First-principles data

second transition state in the aqueous oxidation of the Ge-Ge bond of GeH(GeH3)(OH)-GeH3 (a cluster model of germanium) by peracetic acid with HF, 3 further explicit waters, etchant at 1 mol/L, its parts already together, multistep oxidation; at this point: 2 Ge-O bonds form, Ge-Ge breaks and O-O breaks by ωB97M-V/SMD//B3LYP-D4 (remark: probably too high, as this functional overestimates saddles with a long O-O bond) -> Wiberg bond index of the Ge–Ge bond to the leaving group 0.65, IAO partial charge of the central Ge 0.64 e, IAO atomic charge on the departing Ge atom 0.34 e, WBI of the forming Ge–O bond 0.08